Calculated properties

O_i near the a-SiO₂/a-InGaZnO₄ interface, 1.8 Å into the amorphous SiO2 from interface 1, bonded to 2 Si at charge +2, bonded to 2 Si at charge -2, Fermi level at the VBM of amorphous InGaZnO4, against O2 molecules by HISS (remark: one site in one model; includes a wider rearrangement of the stack; the defect moves or rebonds away from this site; not converged with the cell's size; an unsure charge correction; its depth differs with its charge; not checked against measurements) → formation energy for a defect charge of +2 -1.32 eV
neutral 180° domain wall in SnS-type monolayer PbGeS₂ with Ge and S on top and Pb and S at the bottom, wall seeded at an upper-metal atomic row, 2 walls per 10 cells by DFT (PBEsol) (remark: not checked against measurements; the wall may be at a saddle, and functionals differ widely) → domain wall energy (negative if stripe domains are favored) 46.58 meV/Å, wall width from the steepest gradient between rows 5.9 angstrom, ratio of the peak polar displacement between domain walls to that of the monodomain layer 1.14
(CH₃)₃CNH₂(ads) → CH₃C(CH₂)(CH₃)NH₂(ads) + H(ads) on Ir(111) at a NH precoverage of 7.8 nm⁻², surface cell area 1.03 nm² by rev-vdW-DF2 (remark: the layer has a lower arrangement that the search missed; the barrier may be too high, as the path starts above the reactants' lowest state; the layer rearranges into a higher form than its reference, and a lower one may exist) → C–H distance in the transition state, breaking bond 1.57 angstrom, absolute value of the transition-state imaginary frequency, frozen slab 903 cm-1, net QTAIM charge on the adsorbate in the transition state -0.08 e, ZPE difference between transition state and initial state -0.16 eV
amorphous gallium-zinc oxide (5:1 Ga:Zn), Ga atom (bonded to 5 O; 3.70 Å from the defect) at an O vacancy (charge 0; the missing O was bonded to 2 Ga and 1 Zn; nearest metals Ga at 1.6 Å, Ga at 1.6 Å, Zn at 2.3 Å, Ga at 2.9 Å and Ga at 3.2 Å) by DFT (r2SCAN) (remark: not checked against measurements; a learned potential made the glass; with the core hole its sign may differ) → initial-state Ga 1s core-level shift (CLS) from the mean Ga binding energy in the defect-free film -0.25 eV, Ga 1s binding energy shift without final-state effects, relative to the same atom in the absence of the defect -0.14 eV